Formula & Symmetry & Functional & Remark & MgZn₄SeTe₄–MgZn₄SeS₄ mixing energy (R3m endmembers as reference) [meV atom⁻¹] \\
\hline
Mg₂Zn₈Se₂Te₃S₅ & #6 & DFT-HSE06 & doubtful: it includes the strain energy of another functional's geometry & 10.19 \\